{"formula": "beta-NaFeO2-type MgSiN₂(100) slab", "case": "slab thickness = 13.3 Å", "xc": "PET-OMat-S+D3(BJ) (machine-learned potential)", "surface energy [J/m2]": 2.3}
{"formula": "B2 IrAl", "sg": "Pm-3m", "case": "(110) surface, 8.5 Å film", "xc": "PET-MAD-S 1.6 (machine-learned potential)", "surface energy [J/m2]": 2.2}
{"formula": "TaGe₂(0001) slab", "sg": "P6₂22", "case": "slab thickness = 6.7 Å", "xc": "SevenNet-0 (machine-learned potential)", "surface energy [J/m2]": 1.2}
{"formula": "wurtzite-derived ZnSiN₂(100) slab", "case": "slab thickness = 5.3 Å", "xc": "PBE+D3(BJ)", "remark": "doubtful: it includes the strain energy of another functional's geometry", "surface energy [J/m2]": 2.3}
{"formula": "Fe₂Ni₃Al₅(010) slab", "sg": "C2/m", "case": "slab thickness = 4.0 Å", "xc": "PBE", "remark": "doubtful: it includes the strain energy of another functional's geometry", "surface energy [J/m2]": 2.1}
{"formula": "C₂Si(112̄0) slab", "sg": "P3m1", "case": "slab thickness = 5.9 Å", "xc": "PBEsol", "surface energy [J/m2]": 1.6}
{"formula": "Co2FeSi", "sg": "Fm-3m", "case": "(110) surface, 7.9 Å film", "xc": "PBE", "surface energy [J/m2]": 1.9}
{"formula": "omega-phase Ti(101̄0) slab", "case": "slab thickness = 5.1 Å", "xc": "PBE", "surface energy [J/m2]": 2.1, "measured": "Ti (phase not stated): mean surface energy 1.7 J/m² (high temperature, printed temperature unit doubtful)"}
{"formula": "LuF₃(112̄0) slab", "sg": "P3̄m1", "case": "slab thickness = 3.9 Å", "xc": "PET-MAD-S 1.6 (machine-learned potential)", "surface energy [J/m2]": 0.3}
{"formula": "Hf₂ZrTi₂N₅(010) slab", "sg": "Imm2", "case": "slab thickness = 4.4 Å", "xc": "LDA", "remark": "doubtful: it includes the strain energy of another functional's geometry", "surface energy [J/m2]": 1.9}
{"formula": "bcc Ta(111) slab", "case": "slab thickness = 22.0 Å", "xc": "LDA", "remark": "doubtful: it includes the strain energy of another functional's geometry", "surface energy [J/m2]": 3.0, "measured": "Ta (bcc, Im-3m): mean surface energy 2.8 J/m²"}
{"formula": "α-cristobalite SiO2", "sg": "P41212", "case": "(100) surface, 7.4 Å film", "xc": "BKS (force field)", "surface energy [J/m2]": 1.8, "measured": "SiO2 (amorphous): mean surface energy 0.259 J/m² (296 K, surface in air, HF solution calorimetry)"}
{"formula": "Al₃BAs₄(112̄0) slab", "sg": "R3m", "case": "slab thickness = 5.8 Å", "xc": "LDA", "surface energy [J/m2]": 0.7}
{"formula": "NbO(110) slab", "sg": "Pm3̄m", "case": "slab thickness = 9.9 Å", "xc": "MACE-MPA-0 (machine-learned potential)", "surface energy [J/m2]": 2.1}
{"formula": "ω-Zr", "sg": "P6/mmm", "case": "(0001) surface, 5.2 Å film", "xc": "PBEsol", "surface energy [J/m2]": 2.3, "measured": "Zr (α (hcp), P63/mmc): mean surface energy 1.9 J/m²"}
{"formula": "Ge2SiC", "sg": "Cm", "case": "(010) surface, 4.7 Å film", "xc": "PBEsol", "surface energy [J/m2]": 0.9}
{"formula": "tetragonal SrHfO₃(100) slab", "sg": "I4/mcm", "case": "slab thickness = 11.4 Å", "xc": "PBE", "remark": "doubtful: it includes the strain energy of another functional's geometry", "surface energy [J/m2]": 1.2}
{"formula": "CsRbGa₂S₄(100) slab", "sg": "C2", "case": "slab thickness = 7.1 Å", "xc": "SevenNet-0+D3(BJ) (machine-learned potential)", "surface energy [J/m2]": 0.2}
{"formula": "YAuSn", "sg": "P63mc", "case": "(10-10) surface, 16.3 Å film", "xc": "r2SCAN", "remark": "doubtful: it includes the strain energy of another functional's geometry", "surface energy [J/m2]": 1.4}
{"formula": "Rh₃Te₄(001) slab", "sg": "C2/m", "case": "slab thickness = 17.8 Å", "xc": "PBEsol", "surface energy [J/m2]": 1.2}
{"formula": "ZrMoN2", "sg": "P-6m2", "case": "(11-20) surface, 7.3 Å film", "xc": "SevenNet-0 (machine-learned potential)", "surface energy [J/m2]": 0.5}
{"formula": "WMo₂(101̄0) slab", "sg": "P3̄m1", "case": "slab thickness = 15.4 Å", "xc": "LDA", "remark": "doubtful: it includes the strain energy of another functional's geometry", "surface energy [J/m2]": 3.6}
{"formula": "CoAg(101̄0) slab", "sg": "R3̄m", "case": "slab thickness = 5.4 Å", "xc": "PBEsol", "surface energy [J/m2]": 1.4}
{"formula": "mohite (Cu₂SnS₃)", "case": "(010)-oriented surface, slab thickness = 17.1 Å", "xc": "PBEsol", "surface energy [J/m2]": 0.5}